Simulation summary

formula, space group, system, functional, remark, result
AlN, F-43m, "Ga on Al's site at the intrinsic stacking fault on (111), charge 0", r²SCAN (VASP), not checked against measurements, "segregation energy at the site closest to the fault plane (negative = bound) 0.068 eV; E_seg at the most stable site near the fault, negative for binding 0.001 eV; change in the fault energy per 1% of sites (of the Al sites, estimated for a dilute random solution) 2.0 mJ/m²"
Rh in place of one Co atom 0.9 Å below the Co/Si-terminated CoSi(100) surface, -, -, r²SCAN+rVV10 on rescaled rev-vdW-DF2 geometries, the same calculation in rev-vdW-DF2 missed its lab check on pure metals; the slab may have a lower magnetic state, energy of segregation from the corresponding site 4.3 Å deep to this site (negative if favorable) -0.47 eV
Au (gold), Fm-3m, substitutional Si solute on the Au site at a coherent (111) twin boundary, r²SCAN (VASP), not checked against measurements, segregation energy at the site closest to the fault plane (negative = bound) -0.022 eV
Ru in place of one Si atom in the top plane of the Si/Ti-terminated Ti5Si3(0001) surface, -, -, BEEF-vdW on rescaled rev-vdW-DF2 geometries, "the same calculation in rev-vdW-DF2 missed its lab check on pure metals; reference state: run without spin, though it may be magnetic", energy of segregation from the corresponding site 5.1 Å deep to this site (negative if favorable) -0.60 eV
Re (rhenium), P63/mmc, substitutional La solute on the Re site at the (0001) deformation fault (I2), r2SCAN, not checked against measurements; the reference site may not be converged, segregation energy at the site closest to the fault plane (negative = bound) -0.483 eV
Zr (zirconium), P63/mmc, F_i at the I2 fault lying in the (0001) plane, RPBE on r²SCAN geometries, not checked against measurements, "segregation energy for the most stable site in the planar fault, with negative values meaning binding -0.137 eV"
Ni_Al defect in the topmost plane of the Al-terminated (100) surface of NiAl, -, -, r²SCAN+rVV10 on rescaled rev-vdW-DF2 geometries, the same calculation in rev-vdW-DF2 missed its lab check on pure metals, energy of segregation from the corresponding site 5.7 Å deep to this site (negative if favorable) -0.88 eV
Rh_Si defect in the topmost plane of the Si-terminated (011) surface of IrSi, -, lattice parameters b < a < c, RPBE on rescaled rev-vdW-DF2 geometries, "the same calculation in rev-vdW-DF2 missed its lab check on pure metals; reference state: a whole plane shifted sideways, so it may depend on the slab's size", energy of segregation from the corresponding site 4.5 Å deep to this site (negative if favorable) -0.84 eV
C (carbon), Fd-3m, "C-site Sb at the (111) ISF, net charge 0, dopant plus its carrier, as at high doping levels", r²SCAN (VASP), not checked against measurements, segregation energy at the site closest to the fault plane (negative = bound) -0.615 eV
Mo substituting for one Co atom in the top layer of Co/Si-terminated CoSi2(110), -, -, RPBE on rescaled rev-vdW-DF2 geometries, "the same calculation in rev-vdW-DF2 missed its lab check on pure metals; reference state: metastable, as the impurity lies lower away from the site", energy of segregation from the corresponding site 3.8 Å deep to this site (negative if favorable) -0.77 eV
SiC (silicon carbide), P63mc, "interstitial He at the (3,1) single Shockley stacking fault on the (0001) plane, 4H, Zhdanov sequence towards the Si face, q = 0", HSE06 on r²SCAN geometries (VASP), not checked against measurements, E_seg to the most favorable site near the fault center (negative = binding) -0.007 eV
InN (indium nitride), P63mc, "antimony on the indium site at the (10-10) inversion domain boundary (IDB*), charge state 0", r2SCAN, not checked against measurements, "segregation energy at the site closest to the fault plane (negative = bound) 0.071 eV; E_seg at the most stable site near the fault, negative for binding -0.137 eV"
BP, F-43m, "interstitial Cu at the coherent twin boundary on (111), a rotation twin, charge +1", HSE06 on r²SCAN geometries (VASP), not checked against measurements; uncertain by about 0.005 eV from the potential step across the fault, "minimum segregation energy over sites in the planar fault, for the side of the polar fault on which the defect has the lower energy, negative if bound to the fault 0.040 eV; dopant segregation energy at the most favorable site near the fault, taken from the side of the polar fault with the lower dopant energy, negative values meaning segregation is favored -0.002 eV"
Nb in place of one Si atom 2.6 Å below the Si-terminated MnP-type RhSi(011) surface, -, axes b < a < c, rev-vdW-DF2, "this method missed its lab check on pure metals; reference state: a whole plane shifted sideways, so it may depend on the slab's size", energy of segregation from the corresponding site 4.2 Å deep to this site (negative if favorable) -0.73 eV
ZnS (zinc sulfide), F-43m, "S-site F at the (111) ISF, charge state +1", HSE06 on r²SCAN geometries, not checked against measurements, "dopant segregation energy at the site closest to the fault plane, taken from the side of the polar fault with the lower dopant energy, negative values meaning segregation is favored -0.002 eV; dopant segregation energy at the most favorable site near the fault, taken from the side of the polar fault with the lower dopant energy, negative values meaning segregation is favored -0.019 eV"
Nb, Im-3m, "interstitial F at the coherent twin boundary on (112), after sliding sideways from the ideal structure", r2SCAN, "not checked against measurements; may be too low, as whole planes slid; may not be converged with the cell's size", "segregation energy for the most stable site in the planar fault, with negative values meaning binding 0.166 eV"
ZrN (zirconium nitride), Fm-3m, Pd_Zr at the (111) CTB with a cation twin plane, RPBE on r²SCAN geometries, not checked against measurements; the reference site may not be converged; a lower structure may be missing, "segregation energy at the site closest to the fault plane (negative = bound) 0.085 eV; segregation energy E_seg on the site near the fault with the lowest r2SCAN energy, which this method does not place lowest, negative when bound 0.149 eV"